Simulation summary

TiNb2Sn in P42/mmc by MS1 (remark: doubtful: the average over energy may be far from the value at the Fermi level itself, and can even change the other way) => density of states within about 0.4 eV of the Fermi energy 1.177 states/eV per atom
Fe5Co in P-3m1, (11-20) surface, 4.0 Å film by HSE12s (remark: doubtful: it includes the strain energy of another functional's geometry) => E_surf 2.0 J m⁻²